DFT results

AuLa2Sb [No. 123] was studied in DFT-HSE06 (remark: doubtful: it includes the strain energy of another functional's geometry), where its formation energy equals -1.0 eV/atom.
C3Ta2Zr [No. 71] was studied in DFT-HSE06, where its calculated band gap equals 0.0 eV.
Within HISS, AgAt [F-43m] is found to have a calculated smallest direct gap of 1.848 eV.
Within DFT-PBEsol, Bi2In2OS5 [No. 1] (-0.75% biaxial strain in the (010) plane) is found to have an energy relative to the unstrained cell of 0.717 meV/atom and a mean in-plane stress, positive in tension of -0.671 GPa.
CuIn2SnSr [No. 107] was studied in DFT-r2SCAN, where its volume equals 25 Å³/atom.
AgCu3Sr2Te4 [No. 21] was studied in optPBE-vdW, where its formation energy equals -0.6 eV/atom.
Within DFT-PBEsol, In5Mg3Pd4 [No. 215] is found to have a lowest optical phonon at the zone centre (negative if imaginary) of 82.13 cm⁻¹.
LaNa2S3ScSe [No. 6] (+2% biaxial strain in the (010) plane) was studied in DFT-r2SCAN, where its lattice constant a equals 7.162 Å, its lattice constant b equals 3.996 Å, its lattice constant c equals 7.233 Å, its density equals 3.455 g/cm³, its mean distance to the nearest neighbour equals 2.773 Å and its shortest distance from Se to its first shell of neighbours equals 2.781 Å.
Within DFT-PBEsol, GaNTi2 [No. 166] (at 5 GPa) is found to have a volume of 12 Å³/atom.
C5Si3W2 [No. 160] was studied in HSE12, where its calculated band gap equals 0.0 eV.
Within M06, Ga2In2S5Se [No. 5] is found to have a calculated smallest direct gap of 1.485 eV.
Within HISS, SSe2Sr3 [No. 164] (-0.5% uniaxial strain along [1-100]) (remark: without LO-TO splitting) is found to have a highest zone-center phonon of 241 cm-1.